We ran r²SCAN with HSE06 band edges on a nitrogen-on-sulfur substitution in Zn4SeS3 in P-43m (at the chemical potential limit most favorable to the defect) and found that its formation energy with the Fermi level at midgap is 1.56 eV.